BaGa4As4O13 (space group I-4); r²SCAN; conduction-band density of states effective mass: 1.82 m_0; smallest principal value of the conduction-band effective mass tensor: 1.03 m_0; effective electron mass mn* in the direction of largest mass: 1.34 m_0; interband spacing to the next-higher band at the electron band edge: 0.83 eV; m*_DOS,h: 11.52 m_0; mh* along the lightest direction: 5.81 m_0
CsCl-type thallium(I) chloride; r²SCAN; conduction-band density of states effective mass: 0.551 m_0; smallest principal value of the conduction-band effective mass tensor: 0.26 m_0; effective electron mass mn* in the direction of largest mass: 0.26 m_0; interband spacing to the next-higher band at the electron band edge: 4.52 eV; m*_DOS,h: 1.035 m_0; mh* along the lightest direction: 0.502 m_0 [lab value: electron mass 0.56 m_e (polaron mass, cyclotron resonance), hole mass 0.58 m_e (CsCl structure, along parallel, polaron mass, X point)]
AgSbCl6 (space group R-3); r2SCAN+rVV10; conduction-band density of states effective mass: 0.72 m_0; smallest principal value of the conduction-band effective mass tensor: 0.75 m_0; effective electron mass mn* in the direction of largest mass: 0.83 m_0; interband spacing to the next-higher band at the electron band edge: 4.21 eV; m*_DOS,h: 14.34 m_0; mh* along the lightest direction: 4.65 m_0
Tl2PbSe2 (space group R-3m); r2SCAN+rVV10; conduction-band density of states effective mass: 1.32 m_0; smallest principal value of the conduction-band effective mass tensor: 0.13 m_0; effective electron mass mn* in the direction of largest mass: 0.29 m_0; interband spacing to the next-higher band at the electron band edge: 1.76 eV; m*_DOS,h: 0.13 m_0; mh* along the lightest direction: 0.14 m_0
BaHf2SnO6 (space group R3m); r2SCAN+rVV10; conduction-band density of states effective mass: 1.86 m_0; smallest principal value of the conduction-band effective mass tensor: 0.82 m_0; effective electron mass mn* in the direction of largest mass: 0.82 m_0; interband spacing to the next-higher band at the electron band edge: 0.00 eV; m*_DOS,h: 8.03 m_0; mh* along the lightest direction: 1.15 m_0
indium antimonate (space group Cmmm); r²SCAN; conduction-band density of states effective mass: 0.23 m_0; smallest principal value of the conduction-band effective mass tensor: 0.20 m_0; effective electron mass mn* in the direction of largest mass: 0.28 m_0; interband spacing to the next-higher band at the electron band edge: 4.01 eV; m*_DOS,h: 1.67 m_0; mh* along the lightest direction: 1.24 m_0
Li2ThN2 (space group P-3m1); r²SCAN; conduction-band density of states effective mass: 3.14 m_0; smallest principal value of the conduction-band effective mass tensor: 0.95 m_0; effective electron mass mn* in the direction of largest mass: 1.00 m_0; interband spacing to the next-higher band at the electron band edge: 1.76 eV; m*_DOS,h: 1.33 m_0; mh* along the lightest direction: 0.84 m_0
CaSnN2 (space group P63/mmc); r²SCAN; conduction-band density of states effective mass: 0.21 m_0; smallest principal value of the conduction-band effective mass tensor: 0.21 m_0; effective electron mass mn* in the direction of largest mass: 0.22 m_0; interband spacing to the next-higher band at the electron band edge: 1.74 eV; m*_DOS,h: 1.71 m_0; mh* along the lightest direction: 0.26 m_0